Relaxed structures from a DFT study of Si on In's site at the perfect screw dislocation in InP (F-43m)

They can include metastable forms and reference structures, such as a clean host or a free molecule. Learned potentials proposed many of the starting structures, and made any amorphous part.

The defect in the dipole's cell (In287P288Si, charge +1), relaxed in r2SCAN:
576
Lattice="22.1075 -20.4519 2.0873 21.4886 20.4519 -2.0897 0 0 16.707" pbc="T T T"
In 31.323 10.636 -1.025
P 14.398 9.726 -0.796
P 28.9 9.832 -0.8
In 14.39 7.168 -0.705
P 26.487 6.435 -0.607
P 21.647 9.808 -0.568
In 16.805 10.591 -0.634
In 24.056 10.68 -0.613
P 16.806 13.149 -0.597
In 26.463 14.105 -0.639
P 19.248 6.379 -0.543
In 21.653 7.252 -0.524
P 24.05 13.237 -0.539
In 19.211 14.023 -0.506
In 19.276 3.827 -0.387
P 19.189 16.577 -0.339
In 21.588 17.463 -0.323
In 42.372 0.42 0.026
P 21.492 20.009 -0.023
In 6.02 0.497 0.103
Si 31.227 0.593 0.058
P 26.799 -3.746 0.409
In 14.699 -3.075 0.411
P 5.916 3.036 0.414
In 29.226 -2.886 0.525
In 37.429 3.761 0.454
P 12.348 -4.05 0.737
P 35.017 2.851 0.654
In 8.325 3.848 0.678
In 12.286 -6.568 0.817
P 8.328 6.417 0.783
P 31.635 -7.213 0.856
In 32.553 7.214 0.918
P 10.749 9.78 1.019
P 32.551 9.775 1.025
In 10.745 7.212 1.131
P 9.839 -7.258 1.181
In 34.033 -6.371 1.236
P 30.122 6.446 1.228
P 33.999 -3.771 1.335
In 30.098 3.915 1.32
In 13.172 10.588 1.252
In 27.695 10.693 1.321
P 13.228 2.891 1.378
P 15.613 6.342 1.421
P 27.699 13.256 1.412
P 11.149 -0.615 1.521
In 18.022 7.205 1.53
In 25.275 7.286 1.488
P 18.017 9.763 1.471
P 25.279 9.841 1.463
In 20.425 10.635 1.523
In 15.583 13.999 1.476
P 4.943 -3.788 1.643
In 36.443 -3.034 1.644
In 7.341 -2.879 1.563
P 27.714 3.026 1.623
In 15.624 3.782 1.581
P 22.871 6.409 1.571
P 20.416 13.191 1.582
In 22.823 14.065 1.57
P 20.49 2.968 1.733
In 22.885 3.856 1.722
P 22.789 16.618 1.75
In 27.745 0.48 1.938
P 36.265 -0.489 2.004
P 25.379 -0.411 2.028
In 13.458 0.382 2.002
P 18.204 -0.465 2.109
In 20.595 0.425 2.055
In 38.706 0.39 2.099
In 2.384 0.455 2.082
P 7.234 -0.358 2.169
P 20.806 -17.484 2.404
In 23.209 -16.597 2.41
P 23.112 -3.829 2.385
In 18.283 -3.014 2.383
In 25.511 -2.947 2.442
P 15.885 -3.895 2.525
P 38.652 2.927 2.509
In 4.718 3.877 2.52
P 23.182 -14.042 2.562
In 18.332 -13.255 2.603
In 25.59 -13.173 2.642
In 20.738 -9.82 2.611
P 20.732 -7.262 2.556
In 23.139 -6.385 2.565
P 15.917 -14.132 2.713
P 18.328 -10.697 2.665
P 25.59 -10.61 2.67
P 28.008 -7.171 2.721
In 15.893 -6.45 2.663
P 30.485 -3.759 2.713
In 11.037 -3.021 2.696
In 27.997 -9.736 2.812
P 9.551 3.123 2.839
In 33.809 3.789 2.84
In 13.485 -9.864 2.882
P 13.49 -7.31 2.919
In 30.431 -6.342 2.906
P 33.787 6.349 2.956
In 9.48 0.587 3.089
In 31.268 0.611 3.086
In 31.332 10.663 3.15
P 35.284 -7.304 3.305
In 8.628 -6.336 3.314
P 11.982 6.348 3.272
P 31.37 3.116 3.358
In 11.986 3.775 3.392
In 28.912 7.269 3.367
P 14.379 9.767 3.391
P 28.915 9.829 3.381
P 8.664 -3.762 3.513
In 32.862 -3.051 3.534
In 14.391 7.201 3.478
In 16.796 10.607 3.545
In 26.461 14.094 3.531
P 19.24 6.36 3.635
P 26.497 6.439 3.567
P 21.645 9.797 3.609
In 24.053 10.67 3.564
P 16.787 13.168 3.582
P 24.05 13.226 3.636
P 37.681 -3.896 3.708
P 16.849 2.922 3.718
In 26.499 3.889 3.704
In 21.645 7.24 3.653
In 19.196 14.035 3.676
In 3.703 -2.951 3.779
In 40.082 -3.017 3.845
P 24.109 3.005 3.822
In 19.256 3.803 3.794
P 19.162 16.591 3.847
In 21.566 17.473 3.864
P 29.053 -0.373 4
P 39.997 -0.468 4.126
P 21.828 -0.438 4.147
In 16.895 0.384 4.133
In 24.208 0.46 4.116
P 14.457 -0.487 4.249
P 3.531 -0.417 4.163
In 35.286 0.393 4.24
In 42.391 0.42 4.169
In 5.905 0.455 4.246
P 21.454 20.019 4.174
P 24.425 -17.451 4.479
In 19.576 -16.646 4.516
P 19.504 -3.869 4.478
In 21.901 -2.984 4.455
In 19.524 -6.423 4.642
P 26.746 -3.782 4.579
In 14.634 -3.033 4.586
P 32.97 -0.621 4.636
P 5.941 3.018 4.594
P 19.552 -14.089 4.676
P 26.801 -14.019 4.736
In 21.962 -13.21 4.657
P 21.956 -10.65 4.702
In 24.366 -9.778 4.745
P 17.12 -7.299 4.736
P 24.362 -7.216 4.673
In 29.147 -2.899 4.659
In 37.437 3.787 4.651
In 14.718 -13.274 4.839
In 17.123 -9.853 4.769
In 26.771 -6.345 4.776
In 29.209 -13.169 4.924
P 14.717 -10.724 4.927
P 29.207 -10.611 4.918
P 12.194 -3.78 4.886
P 35.035 2.897 4.855
In 8.324 3.964 4.901
P 31.636 -7.249 5.041
In 12.232 -6.373 4.985
P 8.314 6.498 4.973
In 32.549 7.219 5.091
In 31.628 -9.811 5.154
P 10.749 9.793 5.201
P 32.549 9.78 5.197
In 10.752 7.229 5.308
P 9.835 -7.223 5.361
In 34.083 -6.573 5.412
P 30.137 6.398 5.425
P 34.15 -4.054 5.504
In 30.123 3.834 5.538
In 13.169 10.598 5.475
In 27.687 10.691 5.489
P 13.212 2.829 5.591
P 15.605 6.32 5.593
P 18.016 9.759 5.641
P 25.276 9.831 5.638
P 27.682 13.246 5.589
In 7.366 -2.924 5.713
P 22.87 6.406 5.745
In 18.015 7.197 5.705
In 25.275 7.275 5.664
In 20.425 10.633 5.697
In 15.577 13.993 5.675
In 22.83 14.069 5.742
P 4.953 -3.804 5.813
In 36.501 -3.079 5.824
P 27.716 3.033 5.793
In 15.611 3.753 5.769
P 20.421 13.192 5.752
P 20.494 2.966 5.904
In 22.89 3.853 5.894
P 22.802 16.625 5.916
In 9.461 0.552 6.042
In 27.829 0.498 6.085
P 18.202 -0.477 6.201
P 36.566 -0.539 6.202
P 25.432 -0.398 6.221
In 20.585 0.419 6.185
P 7.12 -0.417 6.298
In 38.9 0.401 6.285
In 2.365 0.453 6.298
In 13.356 0.346 6.437
In 18.27 -3.021 6.539
P 20.804 -17.487 6.575
In 23.206 -16.605 6.581
P 23.119 -3.825 6.574
In 25.518 -2.936 6.629
P 23.182 -14.049 6.736
P 20.736 -7.256 6.741
In 23.143 -6.382 6.747
P 15.874 -3.907 6.655
P 38.688 2.928 6.681
In 4.713 3.875 6.672
In 18.342 -13.242 6.785
In 25.59 -13.177 6.82
P 25.582 -10.619 6.845
In 20.743 -9.814 6.793
In 15.892 -6.46 6.822
P 30.408 -3.798 6.846
P 15.932 -14.11 6.904
P 18.334 -10.685 6.851
P 27.987 -7.205 6.892
P 32.93 -0.603 6.9
In 13.483 -9.862 7.02
In 27.994 -9.766 6.985
P 13.479 -7.306 7.015
P 9.541 2.988 6.969
In 33.747 3.792 7.036
In 30.4 -6.361 7.071
In 11.044 -3.128 7.13
P 33.771 6.354 7.135
In 31.324 10.643 7.33
In 32.83 -3.115 7.444
P 11.967 6.344 7.444
In 8.609 -6.356 7.505
In 11.938 3.776 7.544
In 28.898 7.286 7.52
P 28.902 9.836 7.55
P 35.27 -7.294 7.573
P 11.152 -0.612 7.614
P 31.346 3 7.607
P 14.394 9.73 7.568
P 8.615 -3.798 7.727
P 26.495 6.426 7.742
In 14.388 7.171 7.653
In 16.803 10.594 7.722
In 24.061 10.677 7.739
In 26.467 14.099 7.713
P 19.253 6.376 7.81
In 21.659 7.248 7.83
P 21.651 9.805 7.785
P 16.8 13.152 7.76
P 24.053 13.234 7.813
In 19.206 14.025 7.85
P 37.66 -3.904 7.94
In 3.719 -2.941 7.947
P 16.885 2.935 7.899
In 26.505 3.873 7.895
In 40.058 -3.021 8.047
P 24.106 3.002 7.998
In 19.28 3.824 7.969
P 19.18 16.579 8.019
In 21.58 17.463 8.034
In 35.134 0.348 8.146
P 3.616 -0.401 8.342
P 21.775 -0.435 8.316
P 28.915 -0.416 8.254
In 17.108 0.407 8.306
In 24.166 0.455 8.266
P 21.482 20.008 8.342
P 14.776 -0.531 8.401
P 39.974 -0.478 8.396
In 42.363 0.418 8.391
In 6.018 0.496 8.459
In 31.251 0.556 8.484
In 21.877 -2.981 8.626
P 24.415 -17.449 8.659
In 19.596 -16.63 8.695
P 19.477 -3.863 8.651
In 21.971 -13.208 8.832
In 19.508 -6.419 8.818
P 26.748 -3.801 8.76
In 14.703 -3.072 8.765
P 5.916 3.036 8.769
In 37.414 3.752 8.803
P 19.564 -14.08 8.853
P 26.803 -14.018 8.916
P 21.96 -10.652 8.88
In 17.109 -9.847 8.948
In 24.368 -9.782 8.924
P 17.1 -7.288 8.915
P 24.36 -7.224 8.853
In 29.155 -2.923 8.855
In 14.702 -13.253 9.017
In 26.768 -6.357 8.951
P 35.009 2.829 8.986
In 8.325 3.851 9.033
In 29.206 -13.146 9.135
P 14.691 -10.692 9.104
P 29.212 -10.59 9.108
P 12.351 -4.046 9.091
P 8.328 6.419 9.138
P 31.627 -7.212 9.215
In 12.289 -6.563 9.171
In 31.638 -9.784 9.337
In 32.558 7.233 9.274
P 10.747 9.785 9.375
P 32.555 9.791 9.383
P 9.841 -7.251 9.535
In 10.745 7.217 9.486
In 34.017 -6.35 9.596
P 30.119 6.497 9.602
In 13.166 10.607 9.61
P 33.962 -3.747 9.706
P 13.23 2.891 9.732
In 30.115 3.971 9.672
In 27.701 10.686 9.678
P 15.615 6.341 9.774
In 25.284 7.282 9.837
P 18.02 9.762 9.823
P 25.283 9.838 9.815
P 27.702 13.251 9.766
In 15.576 14.009 9.831
In 7.343 -2.881 9.916
P 11.152 -0.614 9.877
In 15.626 3.781 9.935
P 22.879 6.405 9.924
In 18.024 7.204 9.882
In 20.428 10.633 9.874
P 20.419 13.19 9.933
In 22.826 14.063 9.921
P 4.946 -3.793 9.995
In 36.41 -3.026 10.004
P 27.738 3.022 9.973
P 20.498 2.967 10.088
In 22.895 3.85 10.077
P 22.791 16.616 10.1
In 27.688 0.462 10.3
P 36.2 -0.483 10.362
P 25.327 -0.418 10.402
In 13.462 0.383 10.357
In 20.607 0.423 10.413
In 2.376 0.454 10.44
P 18.213 -0.463 10.465
P 7.236 -0.359 10.523
In 38.654 0.382 10.463
P 23.095 -3.838 10.74
In 18.287 -3.013 10.738
P 20.803 -17.486 10.761
In 23.207 -16.6 10.766
In 25.491 -2.953 10.791
P 23.18 -14.045 10.918
P 20.725 -7.267 10.911
In 23.13 -6.392 10.919
P 15.889 -3.892 10.879
P 38.639 2.922 10.862
In 4.717 3.877 10.875
In 18.331 -13.259 10.958
In 25.588 -13.176 10.998
P 18.326 -10.7 11.019
P 25.587 -10.614 11.025
In 20.735 -9.825 10.966
In 15.898 -6.446 11.018
P 15.919 -14.137 11.063
P 28 -7.179 11.075
P 30.447 -3.755 11.058
In 11.04 -3.021 11.051
In 13.49 -9.855 11.238
In 27.995 -9.741 11.168
P 9.551 3.125 11.192
In 33.785 3.771 11.177
P 13.493 -7.302 11.274
In 30.419 -6.333 11.262
P 33.785 6.335 11.304
In 9.482 0.589 11.441
In 31.269 0.575 11.455
In 31.334 10.663 11.51
P 11.983 6.35 11.624
P 35.271 -7.28 11.668
In 8.63 -6.336 11.67
P 31.35 3.105 11.723
In 11.987 3.777 11.745
In 28.913 7.274 11.747
P 14.381 9.77 11.738
P 28.915 9.834 11.75
In 14.391 7.204 11.828
P 8.666 -3.762 11.867
In 32.793 -2.991 11.907
P 26.497 6.443 11.925
In 16.798 10.609 11.894
In 24.056 10.668 11.916
P 16.79 13.169 11.928
In 26.463 14.092 11.883
In 26.51 3.893 12.04
P 19.242 6.359 11.986
In 21.648 7.239 12.002
P 21.647 9.796 11.96
P 24.052 13.224 11.987
In 19.2 14.035 12.025
P 37.663 -3.885 12.065
In 3.705 -2.954 12.13
P 16.852 2.921 12.071
In 19.259 3.802 12.146
In 40.067 -3.015 12.201
P 24.12 3.006 12.181
P 19.166 16.591 12.192
In 21.569 17.472 12.212
P 29.021 -0.361 12.366
P 39.96 -0.466 12.489
P 3.534 -0.419 12.515
P 21.829 -0.437 12.518
In 16.899 0.384 12.487
In 42.364 0.418 12.527
In 24.209 0.462 12.498
P 21.455 20.018 12.518
P 14.461 -0.487 12.603
In 35.186 0.367 12.621
In 5.906 0.455 12.598
P 24.423 -17.452 12.835
P 19.504 -3.87 12.836
In 21.9 -2.984 12.814
In 19.565 -16.651 12.87
P 26.724 -3.787 12.93
In 14.636 -3.033 12.941
P 5.942 3.018 12.947
P 19.547 -14.093 13.032
In 21.957 -13.213 13.012
P 24.355 -7.22 13.028
In 19.523 -6.425 12.998
In 29.11 -2.877 12.994
In 37.424 3.777 13.002
P 26.801 -14.018 13.092
P 21.952 -10.654 13.058
In 17.122 -9.857 13.123
In 24.362 -9.781 13.099
P 17.12 -7.302 13.091
In 26.763 -6.347 13.127
In 14.714 -13.282 13.187
P 12.196 -3.78 13.241
P 32.848 -0.569 13.153
P 35.017 2.883 13.197
In 29.209 -13.165 13.28
P 14.716 -10.73 13.28
P 29.208 -10.607 13.274
In 12.233 -6.374 13.342
In 8.324 3.965 13.254
P 8.315 6.5 13.327
P 31.635 -7.236 13.395
In 32.546 7.198 13.44
In 31.629 -9.8 13.509
P 10.752 9.796 13.552
P 32.548 9.761 13.553
P 9.836 -7.222 13.719
In 10.753 7.231 13.66
In 34.073 -6.526 13.772
P 30.14 6.368 13.805
In 13.171 10.602 13.82
P 34.114 -3.992 13.873
P 13.211 2.829 13.943
In 30.123 3.793 13.88
P 15.606 6.319 13.942
In 27.683 10.696 13.85
P 27.68 13.25 13.947
In 25.27 7.278 14.017
P 18.017 9.758 13.99
P 25.273 9.834 13.994
In 20.426 10.633 14.047
In 15.586 13.991 14.024
In 7.367 -2.925 14.066
In 15.611 3.752 14.12
P 22.866 6.409 14.099
In 18.016 7.197 14.055
P 20.423 13.192 14.101
In 22.832 14.068 14.093
P 4.955 -3.806 14.165
In 36.487 -3.071 14.186
P 27.707 3.051 14.154
In 22.889 3.857 14.244
P 20.493 2.967 14.259
P 22.805 16.624 14.265
In 27.861 0.524 14.438
In 9.461 0.552 14.394
In 20.579 0.421 14.547
P 18.198 -0.478 14.559
P 36.497 -0.531 14.584
P 7.121 -0.418 14.649
P 25.467 -0.385 14.605
In 38.852 0.396 14.648
In 2.365 0.454 14.646
In 13.355 0.345 14.788
P 20.797 -17.488 14.929
In 23.201 -16.607 14.935
P 23.125 -3.819 14.934
In 18.268 -3.023 14.896
P 15.873 -3.911 15.011
In 25.524 -2.926 14.987
P 38.678 2.928 15.035
In 4.713 3.876 15.024
P 23.181 -14.05 15.091
In 18.334 -13.248 15.14
In 20.741 -9.815 15.148
P 20.738 -7.255 15.097
In 23.146 -6.378 15.104
In 25.588 -13.174 15.175
P 18.331 -10.69 15.206
P 25.582 -10.615 15.199
P 27.988 -7.196 15.244
In 15.89 -6.466 15.177
P 30.393 -3.785 15.189
P 15.921 -14.12 15.257
In 27.994 -9.76 15.341
P 9.541 2.988 15.321
In 13.48 -9.872 15.373
P 13.477 -7.315 15.371
In 30.4 -6.353 15.424
In 33.735 3.713 15.381
In 11.043 -3.129 15.482
P 32.814 -0.51 15.469
P 33.738 6.288 15.488
In 32.791 -3.093 15.839
P 11.968 6.342 15.796
P 35.277 -7.29 15.911
In 8.608 -6.356 15.861
In 11.938 3.775 15.896
In 28.894 7.283 15.876
P 11.15 -0.614 15.965
P 31.308 2.784 16
P 8.614 -3.798 16.082
In 26.489 3.886 16.248
P 37.675 -3.906 16.281
In 3.721 -2.94 16.297
P 16.882 2.936 16.252
In 40.072 -3.023 16.394
P 24.097 3.006 16.352
P 29.137 -0.303 16.591
In 35.129 0.376 16.572
In 24.169 0.461 16.627
P 39.985 -0.479 16.731
P 3.618 -0.4 16.689
P 21.78 -0.433 16.674
In 17.1 0.408 16.659
P 14.77 -0.534 16.753
P 24.415 -17.448 17.011
In 19.591 -16.632 17.048
P 19.478 -3.865 17.007
In 21.878 -2.98 16.983
P 19.563 -14.079 17.207
In 21.972 -13.203 17.185
P 21.968 -10.644 17.233
P 24.383 -7.201 17.207
In 19.505 -6.423 17.173
P 26.804 -14.017 17.268
In 17.097 -9.861 17.301
In 24.377 -9.765 17.277
P 17.096 -7.299 17.27
In 26.794 -6.32 17.305
In 14.677 -13.289 17.371
In 29.207 -13.145 17.489
P 14.678 -10.72 17.457
P 29.214 -10.588 17.461
In 31.641 -9.786 17.688
